Al3CuIrMo3 (P3m1, trigonal)
functional: PET-MAD-S 1.6 (machine-learned potential)
Voigt–Reuss–Hill shear modulus: 73.08 GPa
polycrystalline Young's modulus (Hill): 190.9 GPa
C11: 268.6 GPa
C12: 111.6 GPa
C13: 99.08 GPa
C33: 320.2 GPa

K5NaSe3 (P-62m)
functional: PBE
electron band mass: 0.26 m₀

BFeNiP (Pm, monoclinic), at a pressure of 6 GPa
functional: PBEsol
theoretical Eg: 0.00 eV

HgCdSe2 (P3m1), at 3 GPa
functional: PBE
unit-cell parameter a: 4.318 Å
c-axis lattice parameter: 7.057 Å
density ρ: 6.864 g/cc
average nearest-neighbor distance ⟨dNN⟩: 2.639 Å
minimum distance from Cd to its nearest neighbors: 2.632 Å
distance from Cd to its farthest first-shell neighbor: 2.637 Å